Computed values

| formula | case | method | remark | r(C-Mg) in the product, atoms meant to bond [Å] |
|---|---|---|---|---|
| (110) MgF2 surface | ligand transfer F* + Ga(CH3)3 → CH3* + GaF(CH3)2, which hands CH3 to a top Mg atom (originally bonded to 5 F), A = 1.58 nm² per surface cell | r²SCAN+rVV10 | the ligand ends on another atom | 3.83 |